[r²SCAN] SrCaYBiO6 (P-4n2): magnitude of e²qQ/h at the Bi site = 3.78 MHz, highest zero-field quadrupole resonance frequency of the Bi nuclei = 0.631 MHz
[r²SCAN] NbMoRh6 (P4/mmm): magnitude of e²qQ/h at the Mo site = 0.400 MHz, highest zero-field quadrupole resonance frequency of the Mo nuclei = 0.120 MHz
[r²SCAN] TcRu3 (P6_3/mmc): magnitude of e²qQ/h at the Ru site = 25.0 MHz, highest zero-field quadrupole resonance frequency of the Ru nuclei = 7.46 MHz
[r²SCAN+U] BiUVO6 (P-31c): magnitude of e²qQ/h at the V site = 9.08 MHz, highest zero-field quadrupole resonance frequency of the V nuclei = 1.95 MHz, V_zz at the O nucleus = -3.57 ×10²¹ V/m², asymmetry parameter of the electric field gradient at O = 0.74, magnitude of e²qQ/h at the O site = 2.21 MHz, highest zero-field quadrupole resonance frequency of the O nuclei = 0.610 MHz
[r²SCAN] Nb4InB2S (P-6m2): magnitude of e²qQ/h at the B site = 0.109 MHz, highest zero-field quadrupole resonance frequency of the B nuclei = 0.055 MHz, V_zz at the S nucleus = 1.62 ×10²¹ V/m², asymmetry parameter of the electric field gradient at S = 0.00, magnitude of e²qQ/h at the S site = 2.72 MHz, highest zero-field quadrupole resonance frequency of the S nuclei = 1.36 MHz
[r²SCAN+rVV10] C18H15F4IrNO (P-1): magnitude of e²qQ/h at the O site = 1.16 MHz, highest zero-field quadrupole resonance frequency of the O nuclei = 0.344 MHz
[r²SCAN] NaTiSn(PO4)3 (R3c): magnitude of e²qQ/h at the Ti site = 3.03 MHz, highest zero-field quadrupole resonance frequency of the Ti nuclei = 0.650 MHz, V_zz at the Sn nucleus = 0.87 ×10²¹ V/m², asymmetry parameter of the electric field gradient at Sn = 0.00, V_zz at the P nucleus = 0.82 ×10²¹ V/m², asymmetry parameter of the electric field gradient at P = 0.44
[r²SCAN+rVV10] Cs2YbIBrCl2 (I4mm): magnitude of e²qQ/h at the Cl site = 7.03 MHz, highest zero-field quadrupole resonance frequency of the Cl nuclei = 3.55 MHz
[r²SCAN] Sr6ScAl(BO3)6 (R-3): magnitude of e²qQ/h at the Sc site = 7.62 MHz, highest zero-field quadrupole resonance frequency of the Sc nuclei = 1.63 MHz, V_zz at the Al nucleus = -0.116 ×10²¹ V/m², asymmetry parameter of the electric field gradient at Al = 0.00, magnitude of e²qQ/h at the Al site = 0.411 MHz, highest zero-field quadrupole resonance frequency of the Al nuclei = 0.123 MHz
[r²SCAN] Ba2TiVS6 (P-3m1): magnitude of e²qQ/h at the Ti site = 16.9 MHz, highest zero-field quadrupole resonance frequency of the Ti nuclei = 3.61 MHz, V_zz at the V nucleus = -7.51 ×10²¹ V/m², asymmetry parameter of the electric field gradient at V = 0.07, magnitude of e²qQ/h at the V site = 9.45 MHz, highest zero-field quadrupole resonance frequency of the V nuclei = 2.02 MHz
[r²SCAN] Y2PdGeSi (C2/m): magnitude of e²qQ/h at the Ge site = 47.4 MHz, highest zero-field quadrupole resonance frequency of the Ge nuclei = 7.49 MHz, V_zz at the Si nucleus = 2.37 ×10²¹ V/m², asymmetry parameter of the electric field gradient at Si = 0.66
[r²SCAN] SrGdFe4C4 (P4/mmm): magnitude of e²qQ/h at the Gd site = 488 MHz, highest zero-field quadrupole resonance frequency of the Gd nuclei = 244 MHz, V_zz at the Fe nucleus = 4.99 ×10²¹ V/m², asymmetry parameter of the electric field gradient at Fe = 0.09